Computed values

Calculations on TaPtSi₄ (Amm2) with RPBE (remark: doubtful: it includes the strain energy of another functional's geometry) yield an enthalpy of formation of -0.10 eV/atom. Calculations on Ni3SSe2 (P3m1) with SevenNet-l3i5 (machine-learned potential) yield an enthalpy of formation of -0.28 eV/atom. With PBEsol, we obtain for Ge₄WSnO₈ (P2/m) an enthalpy of formation of -1.39 eV/atom. With PET-OMat-S (machine-learned potential), we obtain for TaW₂Mo₂C₅ (P-6m2) an enthalpy of formation of -0.22 eV/atom. With PET-OMat-S (machine-learned potential), we obtain for Sr₃Rh₂S₇ (I4/mmm) an enthalpy of formation of -1.02 eV/atom. Calculations on Ta₃CP₂ (Amm2) with r2SCAN yield an enthalpy of formation of -0.31 eV/atom. Calculations on TiCoSi (Pnma) with rVV10 yield an enthalpy of formation of -0.73 eV/atom. With PBE+U, we obtain for Sr4Cr6SO16 (C2) an enthalpy of formation of -2.39 eV/atom. Calculations on NiWO₄ (P2/c) (spins ferromagnetic) with BLYP (remark: doubtful: it includes the strain energy of another functional's geometry) yield an enthalpy of formation of -1.82 eV/atom. Experimentally, NiWO4 (monoclinic, P2/c) has a formation enthalpy of -1128.8 kJ/mol (298 K). With PET-MAD-S 1.6 (machine-learned potential), we obtain for VReIrPt (Pmm2) an enthalpy of formation of -0.41 eV/atom. Calculations on MoTi₂C₂Si (P-6m2) with PBE yield an enthalpy of formation of -0.67 eV/atom. With r2SCAN+rVV10, we obtain for InSb₃Se₂Te₄ (Pm) (remark: doubtful: it includes the strain energy of another functional's geometry) an enthalpy of formation of -0.26 eV/atom. With revPBE, we obtain for Ni₄GeSi₃ (Pm) an enthalpy of formation of -0.39 eV/atom. Calculations on WReS₂Te₂ (P-6m2) with LDA (remark: doubtful: it includes the strain energy of another functional's geometry) yield an enthalpy of formation of -0.38 eV/atom. With SevenNet-l3i5 (machine-learned potential), we obtain for Zr₂MoN₃ (Immm) an enthalpy of formation of -1.20 eV/atom. Calculations on HfSe₂ (P6₃/mmc) with optB88-vdW yield an enthalpy of formation of -1.24 eV/atom. With PBE, we obtain for ZnAl₂ZrN₄ (Pm) (remark: doubtful: it includes the strain energy of another functional's geometry) an enthalpy of formation of -1.01 eV/atom. Calculations on Zr₆NiZn (Pm-3) with r2SCAN (remark: doubtful: it includes the strain energy of another functional's geometry) yield an enthalpy of formation of -0.06 eV/atom. With PBEsol, we obtain for Hg2Cd4Se5Te (P3m1) an enthalpy of formation of -0.41 eV/atom. With PBE, we obtain for cubic BaFeO₃ (spins ferromagnetic) an enthalpy of formation of -1.87 eV/atom. With PBEsol, we obtain for IrWO₅ (I4mm) an enthalpy of formation of -1.22 eV/atom. With SevenNet-0 (machine-learned potential), we obtain for RuCo₂Si₆ (P-3m1) an enthalpy of formation of -0.44 eV/atom. With PBE, we obtain for TiCr4Re24 (I-43m) an enthalpy of formation of 0.01 eV/atom. With PBEsol, we obtain for ZnHfO₃ (R3c) (remark: doubtful: it includes the strain energy of another functional's geometry) an enthalpy of formation of -2.78 eV/atom.